N12 run on Sc8MnFeCu6 [Fmmm] (remark: doubtful: it includes the strain energy of another functional's geometry) finished: energy of mixing from Sc4FeCu3 and Sc4MnCu3 in the Pmmm structure = 13.34 meV/atom